1. BaO8Sc4Sr [F-43m]: SCAN (remark: doubtful: it includes the strain energy of another functional's geometry) enthalpy of formation -3.6 eV per atom
2. B3CTi4 [Pm-3m]: RPA@r2SCAN enthalpy of formation -0.4 eV per atom
3. Cs2CdGeO4 [I-4]: MACE-MPA-0 (machine-learned potential) enthalpy of formation -1.7 eV per atom
4. Co3HfSi4 [Pm]: DFT-PBEsol enthalpy of formation -0.5 eV per atom
5. Al6As3In2N5 [P3m1]: PET-OMAD-S (machine-learned potential) enthalpy of formation -0.6 eV per atom
6. SSe5Sn7Te [R3m]: PET-OMat-S (machine-learned potential) enthalpy of formation -0.4 eV per atom
7. CdPbTe2 [P3m1]: DFT (r2SCAN) enthalpy of formation -0.4 eV per atom
8. Hg2Mg2S3Te [R3m]: DFT-PBEsol enthalpy of formation -0.6 eV per atom